First-principles data

When NiBi2 (Pmma, orthorhombic) is calculated with r²SCAN+rVV10, the magnetic moment per atom is 0.00 μB per atom.
When Rb2NiSb2 (Cmcm, orthorhombic) is calculated with r²SCAN+rVV10, the heat of formation is -0.42 eV atom⁻¹.